When KNa2YCl6 in R3, no. 146 is calculated with r²SCAN+rVV10, the distance to the next valence band is 0.00 eV.